{"formula": "BaRhF8", "sg": "P-1", "xc": "r2SCAN", "highest magnetic moment on any atom [Bohr magnetons]": 1.10, "magnetization [T]": 0.25, "abs((N_↑ − N_↓)/(N_↑ + N_↓)) at E_F [%]": 100, "energy advantage of parallel spin alignment over the best alternative arrangement [meV per magnetic atom]": 20}
{"formula": "Y2Fe3Rh", "sg": "R-3m", "xc": "r2SCAN", "highest magnetic moment on any atom [Bohr magnetons]": 2.84, "magnetization [T]": 0.76, "abs((N_↑ − N_↓)/(N_↑ + N_↓)) at E_F [%]": 46, "energy advantage of parallel spin alignment over the best alternative arrangement [meV per magnetic atom]": 91.8}
{"formula": "CePtSb", "sg": "P63mc", "xc": "PBE", "heat of formation [eV/atom]": -1.05}
{"formula": "VMnSi", "sg": "Pnma", "case": "double counting: fixed, kelvin: 600", "xc": "PBEsol+DMFT at 600 K with a fixed double counting", "percentage of magnetic-ion-derived states at the poorer edge of the DMFT gap E_g, reported as 0 if E_g is zero or set by a wide band [%]": 0.0, "mean long-time local moment on manganese in dynamical mean-field theory [Bohr magnetons]": 1.6}
{"formula": "BaPaNbO6", "sg": "P-6c2", "xc": "r2SCAN", "magnetic moment [μB per atom]": 0.00}
{"formula": "CsThTa2N5", "sg": "P4/mmm", "xc": "r2SCAN", "ρ_calc [g/cm^3]": 9.98, "E_hull (compound itself excluded from the hull) [meV atom⁻¹]": 175, "cohesive energy [eV/atom]": 6.44}
{"formula": "BaCo2O4", "sg": "Cmc21", "xc": "HSE06", "V/N [Å3/atom]": 15.2}
{"formula": "ZnGeF6", "sg": "R-3", "xc": "r2SCAN", "V/N [Å3/atom]": 11.8}